Computed values

AuPd3Sn4 in C2/m, on the lattice of AuCu3Sn4; DFT-PBE; mean distance to the nearest neighbour: 2.667 Å; mean distance from the Pd site to its 8 nearest neighbours: 2.725 Å
SnGeSe4 in P-3m1, No. 164, +2.4% uniaxial strain along [0001], other dimensions held; r2SCAN+D3(BJ); mean distance to the nearest neighbour: 2.639 Å; shortest distance from Sn to its first shell of neighbours: 2.683 Å; longest distance from Sn to its first shell of neighbours: 2.683 Å
GaSe, nanosheet; DFT-PBEsol; mean distance to the nearest neighbour: 2.446 Å; height between the outermost atoms: 4.785 Å; lattice constant a: 3.741 Å; mean distance from the Se site to its 3 nearest neighbours: 2.460 Å
BaSr2Sn3O9 in P4/mmm, +2.4% uniaxial strain along [110], other dimensions held; DFT-r2SCAN; mean distance to the nearest neighbour: 2.220 Å; shortest distance from Sr to its first shell of neighbours: 2.882 Å; longest distance from Sr to its first shell of neighbours: 2.961 Å
Nb2S3Se, nanosheet; DFT-PBE; mean distance to the nearest neighbour: 2.499 Å; height between the outermost atoms: 3.289 Å; lattice constant a: 3.377 Å; lattice constant b: 5.851 Å; mean distance from the Nb site to its 6 nearest neighbours: 2.516 Å
Ge2N2O in Cmc21, No. 36, +1.6% biaxial strain in the (001) plane; DFT-PBEsol (remark: doubtful); mean distance to the nearest neighbour: 1.794 Å; shortest distance from Ge to its first shell of neighbours: 1.772 Å
TiHfO4 in Cmmm, on the lattice of SnHfO4; DFT-PBEsol; mean distance to the nearest neighbour: 2.042 Å; mean distance from the Ti site to its 6 nearest neighbours: 2.035 Å
Ga3ScAl2N6 in P31m, No. 157, +1% biaxial strain in the (0001) plane, other dimensions held; DFT-PBEsol; mean distance to the nearest neighbour: 1.940 Å; shortest distance from Al to its first shell of neighbours: 1.896 Å; longest distance from Al to its first shell of neighbours: 1.911 Å
BaPCl in I4mm, No. 107, on the lattice of CaPCl; DFT-PBEsol; mean distance to the nearest neighbour: 2.531 Å; mean distance from the Ba site to its 5 nearest neighbours: 3.058 Å
Sb2TeSe in P3m1, No. 156, +2% biaxial strain in the (0001) plane, other dimensions held; PBE+D3(BJ); mean distance to the nearest neighbour: 2.962 Å; shortest distance from Sb to its first shell of neighbours: 2.864 Å; longest distance from Sb to its first shell of neighbours: 3.365 Å
Ti3VO8 in Cm, -3% biaxial strain in the (001) plane, other dimensions held; DFT-r2SCAN; mean distance to the nearest neighbour: 1.808 Å; shortest distance from V to its first shell of neighbours: 1.663 Å; longest distance from V to its first shell of neighbours: 1.663 Å
B2 RuSi, +2% biaxial strain in the (001) plane, other dimensions held; DFT-PBEsol; mean distance to the nearest neighbour: 2.558 Å; shortest distance from Si to its first shell of neighbours: 2.558 Å; longest distance from Si to its first shell of neighbours: 2.558 Å
Fe2PtNi in P2/m, +3% uniaxial strain along [010], other dimensions held; DFT-PBE; mean distance to the nearest neighbour: 2.622 Å; shortest distance from Ni to its first shell of neighbours: 2.622 Å; longest distance from Ni to its first shell of neighbours: 2.743 Å
Hg3ZnTe4 in P-4m2, +2.4% biaxial strain in the (001) plane, other dimensions held; DFT (LDA); mean distance to the nearest neighbour: 2.773 Å; shortest distance from Zn to its first shell of neighbours: 2.685 Å; longest distance from Zn to its first shell of neighbours: 2.685 Å
InAsS4, nanosheet, +1% biaxial strain in its plane; DFT-PBE; mean distance to the nearest neighbour: 2.463 Å; height between the outermost atoms: 2.885 Å; shortest distance from As to its first shell of neighbours: 2.402 Å; longest distance from As to its first shell of neighbours: 2.481 Å
TaRuIrCo in Pmmm, No. 47, +1.6% uniaxial strain along [100], other dimensions held; DFT-r2SCAN; mean distance to the nearest neighbour: 2.698 Å; shortest distance from Ru to its first shell of neighbours: 2.698 Å; longest distance from Ru to its first shell of neighbours: 2.716 Å
Ga2SeS in P3m1, -4.5% biaxial strain in the (0001) plane, other dimensions held; PBE+D3(BJ); mean distance to the nearest neighbour: 2.374 Å; shortest distance from S to its first shell of neighbours: 2.330 Å; longest distance from S to its first shell of neighbours: 2.333 Å
YTiZr2 in P3m1, No. 156, -1.5% biaxial strain in the (0001) plane, other dimensions held; DFT-PBE; mean distance to the nearest neighbour: 3.057 Å; shortest distance from Zr to its first shell of neighbours: 2.969 Å; longest distance from Zr to its first shell of neighbours: 3.412 Å
Fe5Co2PdNi2 in P4/mmm, No. 123, +1.5% uniaxial strain along [001], other dimensions held; DFT-PBE; mean distance to the nearest neighbour: 2.490 Å; shortest distance from Ni to its first shell of neighbours: 2.470 Å; longest distance from Ni to its first shell of neighbours: 2.665 Å
Hf2TiS3Se3, nanosheet; DFT-PBE; mean distance to the nearest neighbour: 2.539 Å; height between the outermost atoms: 3.265 Å; lattice constant a: 3.647 Å; lattice constant b: 18.89 Å; mean distance from the Ti site to its 6 nearest neighbours: 2.529 Å
Ti2NO in R-3m, on the lattice of Zr2NO; DFT-PBEsol; mean distance to the nearest neighbour: 2.223 Å; mean distance from the Ti site to its 6 nearest neighbours: 2.286 Å
monoclinic ZrO2 in P21/c, +1.5% biaxial strain in the (001) plane, other dimensions held; DFT-PBE; mean distance to the nearest neighbour: 2.112 Å; shortest distance from Zr to its first shell of neighbours: 2.078 Å; longest distance from Zr to its first shell of neighbours: 2.356 Å
C54 TiGe2 in Fddd, No. 70, +3.6% shear strain between [010] and [001]; DFT-PBEsol; mean distance to the nearest neighbour: 2.604 Å; shortest distance from Ti to its first shell of neighbours: 2.604 Å; longest distance from Ti to its first shell of neighbours: 2.887 Å
In3GaAs4 in P-43m, No. 215, on the lattice of In3GaSb4; DFT-PBE; mean distance to the nearest neighbour: 2.782 Å; mean distance from the As site to its 4 nearest neighbours: 2.830 Å